DFT results

Crystal & System & Functional & Remark & Result \\
\hline
amorphous In-Ga-Zn oxide (In:Ga:Zn = 2:3:1) & Ga atom (neighbours O at 1.87, 1.88, 1.94 and 2.08 Å; H at 1.71 Å; nearest metal Zn at 2.90 Å; 1.71 Å from the defect) at an O vacancy holding one H (charge -1; as H on metal; the missing O was bonded to 1 In and 2 Ga; nearest metals In at 1.8 Å, Ga at 1.8 Å, Ga at 2.4 Å, Zn at 2.8 Å and In at 2.9 Å) & DFT-r2SCAN & such values missed their lab check; a learned potential made the glass; metals trap two of the electrons, and in HSE06 such forms are almost never as stable as charge +1 & gallium-71 quadrupolar coupling C_Q 31.8 MHz; asymmetry η$_{Q}$ of the quadrupole coupling tensor 0.18 \\
a Si dangling bond (backed by two Si and one Ge) with added F near the interface of nitrided SiO2 on Si0.75Ge0.25(110) strained to Si & 1.0 Å into the Si0.75Ge0.25 from interface 2 & HISS & one site in one model; the site was built around H, so may be tight; a lower structure may be missing; not checked against measurements & E$_{pass}$ (vs. F$_{2}$ molecules, E$_{F}$ at Si$_{0.75}$Ge$_{0.25}$ midgap, exothermic if negative) -5.06 eV; reaction energy for defect + HF → passivated defect + 1/2 H$_{2}$ (negative if exothermic), Fermi level at midgap of Si$_{0.75}$Ge$_{0.25}$ -2.02 eV \\